Computed values

r2SCAN meta-GGA predicts that polar orthorhombic (Pca21) Hf0.5Zr0.5O2 with Ga on 12.5% of the cation sites and compensating vacancies on 3.12% of the O sites (zero stress, single Hf14Zr14Ga4O62 SQS, single domain, axis 1 ∥ long axis, axis 3 ∥ P (fluorite reference)) (remark: not checked against measurements; the polar phase is strongly distorted) has an elastic stiffness C44 of 70 GPa, an elastic stiffness C55 of 51 GPa and an elastic stiffness C66 of 80 GPa.

r2SCAN meta-GGA predicts that gadolinium- and cerium-doped Pca2_1 HfO2 with the two dopants on 6.25% and 3.12% of the cation sites respectively and 1.56% of the O sites vacant for charge compensation (zero stress, single Hf29Gd2CeO63 SQS, single domain, axis 1 ∥ long axis, axis 3 ∥ P (fluorite reference)) (remark: not checked against measurements) has an elastic stiffness C44 of 87 GPa, an elastic stiffness C55 of 79 GPa and an elastic stiffness C66 of 114 GPa.

r²SCAN+rVV10 predicts that Hf0.5Zr0.5O2 (Pca2₁) doped with Sn at 6.25% of the cation sublattice ((001) film, 0% biaxial strain, Hf15Zr15Sn2O64 SQS cell, single domain, axis 1 = long axis, axis 3 ∥ P (fluorite reference)) (remark: not checked against measurements) has an elastic stiffness C44 of 93 GPa, an elastic stiffness C55 of 87 GPa and an elastic stiffness C66 of 131 GPa.

DFT (PBEsol) gives polar orthorhombic (Pca21) HfO2 with Sc on 6.25% of the cation sites and compensating vacancies on 1.56% of the O sites ((001) film, -3% biaxial strain, Hf30Sc2O63 SQS cell, single domain, axis 1 = long axis, axis 3 ∥ P (fluorite reference)) (remark: not checked against measurements) an elastic stiffness C44 of 88 GPa, an elastic stiffness C55 of 100 GPa and an elastic stiffness C66 of 144 GPa.

HSE06 hybrid DFT predicts that aluminum- and germanium-doped Pca2_1 HfO2 with the two dopants on 12.5% and 6.25% of the cation sites respectively and 3.12% of the O sites vacant for charge compensation (zero stress, single Hf26Al4Ge2O62 SQS, single domain, axis 1 ∥ long axis, axis 3 ∥ P (fluorite reference)) (remark: not checked against measurements; the polar phase is strongly distorted) has an elastic stiffness C44 of 69 GPa, an elastic stiffness C55 of 39 GPa and an elastic stiffness C66 of 68 GPa.

r²SCAN+rVV10 gives HfO2 (Pca2₁) doped with Si at 6.25% of the cation sublattice (zero stress, single Hf30Si2O64 SQS, single domain, axis 1 ∥ long axis, axis 3 ∥ P (fluorite reference)) (remark: not checked against measurements) an elastic stiffness C44 of 88 GPa, an elastic stiffness C55 of 50 GPa and an elastic stiffness C66 of 107 GPa.

DFT (PBEsol) predicts that polar orthorhombic (Pca21) ZrO2 with Ga on 6.25% of the cation sites and compensating vacancies on 1.56% of the O sites ((001) film at +2% biaxial strain, one quasi-random Zr30Ga2O63 cell, single domain, axis 1 the long one and 3 along the polarization as counted from fluorite) (remark: not checked against measurements) has an elastic stiffness C44 of 65 GPa, an elastic stiffness C55 of 39 GPa and an elastic stiffness C66 of 73 GPa.

DFT-LDA gives orthorhombic Pca2₁ ZrO2 ((011) film with ε_xx = ε_yy = +1% in the film plane, monodomain, index 1 for the long axis, index 3 for the polarization direction relative to fluorite) (remark: not checked against measurements) an elastic stiffness C44 of 86 GPa, an elastic stiffness C55 of 88 GPa and an elastic stiffness C66 of 126 GPa.

r2SCAN meta-GGA gives polar orthorhombic (Pca21) HfO2 with Ba on 6.25% of the cation sites and compensating vacancies on 3.12% of the O sites ((001) film at +2% biaxial strain, one quasi-random Hf30Ba2O62 cell, single domain, axis 1 the long one and 3 along the polarization as counted from fluorite) (remark: not checked against measurements) an elastic stiffness C44 of 76 GPa, an elastic stiffness C55 of 45 GPa and an elastic stiffness C66 of 72 GPa.

DFT (PBEsol) predicts that polar orthorhombic (Pca21) ZrO2 with Sr on 3.12% of the cation sites and compensating vacancies on 1.56% of the O sites ((111) film at +2% biaxial strain, one quasi-random Zr31SrO63 cell, single domain, axis 1 the long one and 3 along the polarization as counted from fluorite) (remark: not checked against measurements) has an elastic stiffness C44 of 71 GPa, an elastic stiffness C55 of 58 GPa and an elastic stiffness C66 of 89 GPa.

DFT (PBEsol) predicts that polar orthorhombic (Pca21) Hf0.5Zr0.5O2 with Al on 6.25% of the cation sites and compensating vacancies on 1.56% of the O sites ((001) film at +2% biaxial strain, one quasi-random Hf15Zr15Al2O63 cell, single domain, axis 1 the long one and 3 along the polarization as counted from fluorite) (remark: not checked against measurements) has an elastic stiffness C44 of 67 GPa, an elastic stiffness C55 of 32 GPa and an elastic stiffness C66 of 75 GPa.

r2SCAN meta-GGA predicts that polar orthorhombic (Pca21) Hf0.5Zr0.5O2 with Pb on 9.38% of the cation sites and compensating vacancies on 4.69% of the O sites (zero stress, single Zr15Hf14Pb3O61 SQS, single domain, axis 1 ∥ long axis, axis 3 ∥ P (fluorite reference)) (remark: not checked against measurements) has an elastic stiffness C44 of 76 GPa, an elastic stiffness C55 of 63 GPa and an elastic stiffness C66 of 86 GPa.

DFT (PBEsol) gives Hf0.5Zr0.5O2:(Y,Ta) in the polar Pca2₁ phase, on 6.25% and 6.25% of cation sites respectively ((001) film, 0% biaxial strain, Hf14Zr14Y2Ta2O64 SQS cell, single domain, axis 1 = long axis, axis 3 ∥ P (fluorite reference)) (remark: not checked against measurements) an elastic stiffness C44 of 84 GPa, an elastic stiffness C55 of 85 GPa and an elastic stiffness C66 of 123 GPa.

DFT-LDA predicts that Hf0.5Zr0.5O2 (Pca2₁) doped with Ti at 12.5% of the cation sublattice ((001) film, +2% biaxial strain, Hf14Zr14Ti4O64 SQS cell, single domain, axis 1 = long axis, axis 3 ∥ P (fluorite reference)) (remark: not checked against measurements) has an elastic stiffness C44 of 79 GPa, an elastic stiffness C55 of 61 GPa and an elastic stiffness C66 of 103 GPa.

DFT (PBEsol) predicts that polar orthorhombic (Pca21) ZrO2 with Sr on 6.25% of the cation sites and compensating vacancies on 3.12% of the O sites ((111) film at -2% biaxial strain, one quasi-random Zr30Sr2O62 cell, single domain, axis 1 the long one and 3 along the polarization as counted from fluorite) (remark: not checked against measurements) has an elastic stiffness C44 of 69 GPa, an elastic stiffness C55 of 65 GPa and an elastic stiffness C66 of 83 GPa.

r²SCAN+rVV10 gives polar orthorhombic (Pca21) ZrO2 with La on 6.25% of the cation sites and compensating vacancies on 1.56% of the O sites ((001) film, +3% biaxial strain, Zr30La2O63 SQS cell, single domain, axis 1 = long axis, axis 3 ∥ P (fluorite reference)) (remark: not checked against measurements) an elastic stiffness C44 of 71 GPa, an elastic stiffness C55 of 35 GPa and an elastic stiffness C66 of 68 GPa.